First-principles data

Calculations on a neutral Sn-site vacancy (VSn) in Au₂SnSb₂ in R-3m (supercell size: 35 atoms, reference: pure elements) with PBEsol yield an E_f of 1.5 eV.
Calculations on the neutral Zr self-interstitial (Zrᵢ) in Hf₃ZrN₂ in P-3m1 (supercell size: 36 atoms, reference: pure elements) with r2SCAN yield an E_f of 6.3 eV.
With LDA, we obtain for an AuInSn(110) slab in F-43m (4.7 Å thick) an electron work function of 4.4 eV.
Calculations on a neutral Nb-on-Pd antisite in NbPt5Pd2 in I4/mmm (32-atom cell) with r2SCAN yield a D(E) averaged from about 0.4 eV below to about 0.4 eV above EF of 0.727 states/eV per atom.
With PET-MAD-S 1.6 (machine-learned potential), we obtain for a MgLaPd(10-10) slab in P-62m (6.6 Å thick) a surface energy σ of 1.1 J m-2.
With HSE06, we obtain for an Ag₅Ga₄(110) slab in I4/mmm (21.0 Å thick) a D(E) averaged from about 0.2 eV below to about 0.2 eV above EF of 0.276 states/eV per atom.
With r2SCAN+rVV10, we obtain for Sn₄Ge₄SSe₇ in Pm a lattice parameter a of 4.555 Å, a lattice parameter b of 7.875 Å and a c lattice constant of 11.21 Å.
With DD-RSH-CAM, we obtain for As substituting for O (site 1 of 3) in theta-Al2O3 in C2/m (1 in 36) a computed HOMO-LUMO gap of 3.154 eV, a total magnetization of the cell of 1 μ_B and a largest local magnetic moment (spin contribution) of 0.357 μ_B.
With r2SCAN, we obtain for a (10-10)-cut slab of Pt₃GeBi₅ (~11 Å thick, indexed on the ordered crystal's axes, outermost Bi replaced by Sb) an electron work function of 4.7 eV.
Calculations on a neutral Au-site vacancy (VAu) in FrAuSe in Cmcm (supercell size: 24 atoms, reference: pure elements) with LDA (remark: doubtful: it includes the strain energy of another functional's geometry) yield an E_f of 1.0 eV.
Calculations on Ti-site Nb (NbTi) (site 2 of 2) in Ba₂LaTi₃O₉ in P2/m (1 out of 6) with r2SCAN+D3(BJ) yield a substitution energy E_sub of 1.8 eV.
With HISS+SOC, we obtain for the neutral Ta self-interstitial (Taᵢ) in Ta₄Nb₂C₃ in P31m (calculated in a cell of 27 atoms) a D(E) averaged from about 0.4 eV below to about 0.4 eV above EF of 0.237 states/eV per atom.
Calculations on a neutral Au-site vacancy (v_Au) (site 2 of 2) in VPt₁₂Au₃ in P4/mmm (calculated in a cell of 32 atoms) with r2SCAN yield a D(E) averaged from about 0.4 eV below to about 0.4 eV above EF of 1.004 states/eV per atom, a spin polarisation near the Fermi level of 10.24 % and a largest local magnetic moment (spin contribution) of 1.470 μ_B.
Calculations on Sn₂S₃Te in P1 with vdW-DF2 yield a D(E) averaged from about 0.4 eV below to about 0.4 eV above EF of 0.186 states/eV per atom.
Calculations on CoMnVS4 in Cm with optB88-vdW yield a computed band gap Eg of 0.0 eV.
With r2SCAN, we obtain for a RbSnCl₂I(110) slab in P-1 (4.6 Å thick) an average nearest-neighbor distance of 2.742 Å, a film thickness t from the outermost nuclear positions of 3.255 Å and a separation of the closest pair of atoms of 2.507 Å.